Within HISS+SOC, a (11$\bar{2}$0) slab of ordered Ga$_{0.5}$Al$_{0.5}$P [R$\bar{3}$m] (7.7 Å film) is found to have an electron affinity (EA) of 4.08 eV.

A substitutional zirconium impurity at the tantalum site ($\mathrm{Zr_{Ta}}$) (3-fold site) in C$_{3}$MoNbTa$_{2}$ [R3m] (1 in 8) was studied in r²SCAN+rVV10, where its substitution energy E$_{sub}$ equals -0.29 eV.